Computed values

Mg3ZnSe2Te2 (space group Amm2)
functional: GGA-PBEsol
static dielectric constant: 8.7

titanite-type CaGe2O5 (space group C2/c, No. 15), -1% uniaxial strain along [010]
functional: r²SCAN
static dielectric constant: 11.2
observed: unstrained CaGe2O5 (phase not stated): static permittivity = 10.9 (ceramic, at 10 GHz)

Mg5SSe4 (space group I4/mmm), -0.75% biaxial strain in the (001) plane
functional: r²SCAN
static dielectric constant: 17.1

c-BP
functional: GGA-PBEsol
static dielectric constant: 9.4
observed: static permittivity = 11 (zincblende, 300 K)

KNaZn2P2 (space group P4mm)
functional: r2SCAN+D3(BJ)
remark: doubtful
static dielectric constant: 14.5

monoclinic BiSb3O8 (space group C2, No. 5), +2% biaxial strain in the (001) plane
functional: GGA-PBEsol
static dielectric constant: 23.8

monoclinic HfK2F4Cl2 (space group C2/m, No. 12)
functional: GGA-PBEsol
static dielectric constant: 8.0

Mg2ZnCdPt2O8 (space group Imm2), +1% uniaxial strain along [010]
functional: r²SCAN
static dielectric constant: 9.8

hexagonal Sr3Na3AsSb2 (space group P-62m, No. 189), at 3 GPa
functional: GGA-PBEsol
remark: doubtful
static dielectric constant: 15.4

hexagonal TiZnO3, +2.25% uniaxial strain along [0001]
functional: r²SCAN
static dielectric constant: 25.1
observed: unstrained TiZnO3 (R-3): static permittivity = 20 (at 1 MHz)

tetragonal Zn3BeTe4 (space group I-42m, No. 121), -1% biaxial strain in the (001) plane
functional: r²SCAN
static dielectric constant: 9.9

cubic VAlSr2O6 (space group Fm-3m, No. 225)
functional: N12
remark: doubtful
static dielectric constant: 42.8

AgLa2C3O9F (space group P-6m2)
functional: r²SCAN
static dielectric constant: 10.8

rhombohedral BiAlScLiO6 (space group R3, No. 146), +3% uniaxial strain along [1-100], other dimensions held
functional: GGA-PBEsol
remark: doubtful
static dielectric constant: 16.9

MgIn2GeN4 (space group I-42m)
functional: GGA-PBEsol
remark: doubtful
static dielectric constant: 11.6

tetragonal PbRaLi2Se4 (space group I-42m, No. 121), on the lattice of Li2RaGeSe4
functional: GGA-PBEsol
remark: doubtful
static dielectric constant: 12.1

Al2GeSe (space group I-42d), +1% biaxial strain in the (001) plane
functional: GGA-PBEsol
remark: doubtful
static dielectric constant: 14.2

tetragonal CuScO2 (space group P-42_1m, No. 113)
functional: r2SCAN+D3(BJ)
remark: doubtful
static dielectric constant: 27.9

GeSi3C4 (space group P-4m2)
functional: GGA-PBEsol
static dielectric constant: 10.6

Cs2BiOF5 (space group I4mm)
functional: r2SCAN+D3(BJ)-ATM
static dielectric constant: 5.6

trigonal InHgCsCl6 (space group P312, No. 149)
functional: r2SCAN+D4
static dielectric constant: 7.7

rock salt PbTe, +1.2% uniaxial strain along [111]
functional: SG4
remark: doubtful
static dielectric constant: 148.4
observed: unstrained PbTe (Fm-3m): static permittivity = 428 (298 K)

orthorhombic ordered Sc0.25Ga0.25Al0.5N (space group Pmm2, No. 25), +1% biaxial strain in the (001) plane
functional: r²SCAN
static dielectric constant: 9.9

orthorhombic ordered Ba0.5Ca0.5BiO2I (space group Amm2, No. 38)
functional: GGA-PBEsol
static dielectric constant: 15.5